ZnZrF6 (#148) | PBEsol | min. optical phonon freq. at Γ (imag. as negative): 31.29 1/cm | ⟨ε∞⟩: 2.248 | n_avg (long-wavelength limit, mean over directions): 1.499 | optical anisotropy Δn (ne − no): 0.002
HOF (#19), at 1 GPa | r²SCAN+D3(BJ) | min. optical phonon freq. at Γ (imag. as negative): 90.26 1/cm
Rb2TeS2 (Cmc21), +2% biaxial strain in the (001) plane | PBEsol | min. optical phonon freq. at Γ (imag. as negative): 43.43 1/cm
Ga3AlAs3Sb (#160), +2.4% shear strain between [0001] and [1-100] | GAM | min. optical phonon freq. at Γ (imag. as negative): 43.06 1/cm
CdHgSe2 (#156) | SevenNet-l3i5 (machine-learned potential) | min. optical phonon freq. at Γ (imag. as negative): 20.73 1/cm
Cu3TaS2Te2 (Cmm2), -1.5% uniaxial strain along [010] | r²SCAN | min. optical phonon freq. at Γ (imag. as negative): 69.53 1/cm | ⟨ε∞⟩: 7.290 | n_avg (long-wavelength limit, mean over directions): 2.700
Pb4MgTeSe4 (#87), on the lattice of Pb4CdTeSe4 | PBEsol | min. optical phonon freq. at Γ (imag. as negative): 39.80 1/cm
SrCaLi (#129) | PBEsol | min. optical phonon freq. at Γ (imag. as negative): 61.87 1/cm